DFT results

| Compound | Space group | Method | Result |
|---|---|---|---|
| lithium palladium fluoride (Li₂PdF₆) | P4₂/mnm | r2SCAN | ratio of bulk to shear moduli (K/G) 2.06; longitudinal wave velocity 4.79 km/s; S-wave velocity VS 2.60 km/s; Debye velocity 2.90 km/s; Debye temperature 393 K; minimum phonon thermal conductivity 1.1 W m⁻¹ K⁻¹ |
| actinium ruthenium oxide (Ac₂RuO₆) | P2₁/c | r2SCAN | average Bader volume per Ac atom 21.3 Å^3; average Bader volume per Ru atom 9.2 Å^3; average Bader volume per O atom 14.8 Å^3 |